Computed values

Formula  Space group  Functional  E_form [eV per atom]  lab value
Pd3Au2Zn4  C2/m  DFT-r2SCAN  -0.4  -
NiPd6Sn  #123  DFT-r2SCAN  -0.2  -
CaLa2Rh4Sb3  #115  DFT-r2SCAN  -0.9  -
La2Ni  #63  DFT-r2SCAN  -0.2  -
Cl3Eu3LiO4Si  #53  DFT-r2SCAN  -2.9  -
CuMnRbS3  #11  DFT-r2SCAN  -0.9  -
hexagonal La2Ni7  -  DFT-r2SCAN  -0.3  formation enthalpy -216 kJ/mol
CaMgSi2  #62  DFT-r2SCAN  -0.4  -
Ba3Cu9Zn2  #71  DFT-r2SCAN  0.0  -
Fe4La3Si4  #217  DFT-r2SCAN  -0.4  -
AgAu2Mg2  #12  DFT-r2SCAN  -0.4  -
GaI3O9  #173  DFT-r2SCAN  -0.6  -
TlGaZrCl6  P-31c  r2SCAN+rVV10  -1.7  -
As6K3PaU2  #12  r2SCAN+rVV10  -0.9  -
Bi3Te8Tl3Zr  #166  r2SCAN+rVV10  -0.5  -
HfZrFe2Ir2Al2  P-4m2  DFT-r2SCAN  -0.7  -